* L12 Fe3Pt (Pm-3m): r2SCAN magnetic moment per atom 2.3 Bohr magnetons per atom; vs experiment: saturation moment per atom 2.2 μB (Cu3Au (L1_2) type, ordered, extrapolated to 0 K, magnetization)
* Tl2MnCl4 (I4/mmm): r2SCAN+rVV10 magnetic moment per atom 0.0 Bohr magnetons per atom
* ScRuP (Pnma): r2SCAN magnetic moment per atom 0.0 Bohr magnetons per atom
* Pd3Sn4 (C2/m): r2SCAN magnetic moment per atom 0.0 Bohr magnetons per atom
* Tb5GeTe5 (C2/m): r2SCAN (remark: 4f moments left out) magnetic moment per atom 0.0 Bohr magnetons per atom
* antiperovskite Sc3InN (Pm-3m): r2SCAN+rVV10 magnetic moment per atom 0.0 Bohr magnetons per atom
* HfIn (P4/mmm): r2SCAN magnetic moment per atom 0.0 Bohr magnetons per atom
* Cu3GeO4 (Cmcm): r2SCAN+rVV10 magnetic moment per atom 0.0 Bohr magnetons per atom
* Y16CuSi31 (Fmm2): r2SCAN magnetic moment per atom 0.0 Bohr magnetons per atom
* EuAl2Se4 (Cccm): r2SCAN (remark: the magnetic order is undecided) magnetic moment per atom 1.0 Bohr magnetons per atom
* ordered Ba0.5Sr0.5La2O4 (Pmc21): HSE06 magnetic moment per atom 0.0 Bohr magnetons per atom
* CsCl-type FeCo: r2SCAN+rVV10 magnetic moment per atom 2.4 Bohr magnetons per atom; vs experiment: saturation moment per atom 2.5 μB (0 K)
* BaPd2Ge (Pmmn): r2SCAN magnetic moment per atom 0.0 Bohr magnetons per atom
* T2-MgAl2C2 (P-3m1): r2SCAN+rVV10 magnetic moment per atom 0.0 Bohr magnetons per atom
* Lu6In5GaO18 (Cm): r2SCANh magnetic moment per atom 0.0 Bohr magnetons per atom
* CaGe2O5 (P-1): HSE06 magnetic moment per atom 0.0 Bohr magnetons per atom
* V2AlN (P63/mmc): r2SCAN magnetic moment per atom 0.0 Bohr magnetons per atom
* TaRu3 (P-6m2): revTPSS magnetic moment per atom 0.0 Bohr magnetons per atom
* Mg2RhSi2 (C2/m): r2SCAN magnetic moment per atom 0.0 Bohr magnetons per atom
* ε-dititanium nitride: r2SCAN magnetic moment per atom 0.0 Bohr magnetons per atom
* Gd15Cu16SbO48 (Cm): HSE06 (remark: the magnetic order is undecided) magnetic moment per atom 0.8 Bohr magnetons per atom
* CaLa12Ag3Ge4S28 (P3): r2SCANh (remark: the magnetic order is undecided) magnetic moment per atom 0.0 Bohr magnetons per atom
* C6H4B2N2SeCl6 (C2/c): r2SCAN+rVV10 magnetic moment per atom 0.0 Bohr magnetons per atom
* Ti7VO16 (Immm): r2SCANh magnetic moment per atom 0.0 Bohr magnetons per atom
* Ag8Hg3Sn4ReSe16 (P1): r2SCAN+rVV10 (remark: the magnetic order is undecided) magnetic moment per atom 0.0 Bohr magnetons per atom
* AgIn(SeO4)2 (C2/m): r2SCANh magnetic moment per atom 0.0 Bohr magnetons per atom
* Y2CS (P63/mmc): HSE06 magnetic moment per atom 0.0 Bohr magnetons per atom
* Pt5Zn2Si (Pbam): r2SCAN magnetic moment per atom 0.0 Bohr magnetons per atom
* Gd3AuO6 (P-1): r2SCAN (remark: the magnetic order is undecided) magnetic moment per atom 0.7 Bohr magnetons per atom
* Heusler Ru2MnSi: r2SCAN magnetic moment per atom 0.0 Bohr magnetons per atom
* SmPd2Ga2 (I4/mmm): r2SCAN (remark: 4f moments left out) magnetic moment per atom 0.0 Bohr magnetons per atom
* WBe4Cd3Sn8P16 (I-4): r2SCAN magnetic moment per atom 0.0 Bohr magnetons per atom